Calculated properties

| Compound | System | Method | Result |
|---|---|---|---|
| [WO(O2)3]²⁻ dianion in the aqueous phase | roughly pentagonal bipyramidal, singlet, ligand bound by 6 O; ligand, in any protonation state: peroxide | B3LYP-D4/C-PCM with no outer waters | shortest W–O_lig distance 1.954 Å; longest bond length from W to the ligand's O 2.045 Å; bond length R(W–O_oxo) 1.749 Å |
| aqueous [WO(HO2)(H2O2)(O2)(OH)] | roughly pentagonal bipyramidal, singlet, ligand bound by 3 O and 2 OH, protonated at O and coordinated O ×2; ligand, in any protonation state: peroxide | B3LYP-D4/C-PCM with no outer waters | shortest W–O_lig distance 1.932 Å; longest bond length from W to the ligand's O 1.987 Å; shortest bond length from W to the ligand's OH 2.174 Å; longest bond length from W to the ligand's OH 2.557 Å; bond length R(W–O_oxo) 1.705 Å; W–O distance to the hydroxido ligand 1.915 Å |